First-principles data

PBEsol on HSE06 bands with spin–orbit coupling run on h-magnesia [P63/mmc, hexagonal] finished: spherically averaged electron mobility μn (300 K) = 259.1 cm²/(V s), basal-plane electron mobility at 300 K = 272.9 cm²/(V s), c-axis electron mobility μn (300 K) = 231.4 cm²/(V s) [experimental value: MgO (Fm-3m): electron mobility 10 cm²/(V s); MgO (rocksalt, Fm-3m): electron mobility 10 cm²/(V s) (300 K, Hall mobility)]